At the PBEsol level, Si at the Ge position (5-fold site) in PtPdCaGe2 (Cmme, orthorhombic) (substitution level 1/12) shows a substitution energy of -0.34 eV.
At the PBEsol level, N at the O position (site 1 of 4) in Sn2CaBaO6 (Pmn21, orthorhombic) (substitution level 1/24) shows a substitution energy of 5.08 eV.
At the r2SCAN level, Pd at the Ni position in Al9Ni2Sr (P6/mmm, hexagonal) (substitution level 1/12) shows a substitution energy of 0.04 eV.
At the PET-MAD-S 1.6 (machine-learned potential) level, Li at the Nb position in AuNb3 (Pm-3n, cubic) (substitution level 1/24) shows a substitution energy of 0.21 eV.
According to HSE06, Zn at the Cu position in Al5CuTa2 (P4/mmm, tetragonal) (substitution level 1/4) (remark: doubtful: it includes the strain energy of another functional's geometry) has a substitution energy of -0.73 eV.
According to SOGGA, Cd substituting for Li (site 2 of 2) in CsLi2YBr6 (P1) (1 in 6) (remark: doubtful: it includes the strain energy of another functional's geometry) has a substitution energy of 3.04 eV.
At the r2SCAN+rVV10 level, Cr at the Mo position (next to 6 Se) in a sheet of Mo2NbSe4Te2 (substitution level 1/6) (remark: doubtful: the cells may differ in a second way, such as a distortion that only some of them made, so their differences needn't come from the stated change) shows a substitution energy of 0.92 eV.
At the HSE06 level, Y substituting for La in SrLaAgSe3 (C2/m) (1 in 6) (remark: doubtful: it includes the strain energy of another functional's geometry) shows a substitution energy of 0.20 eV.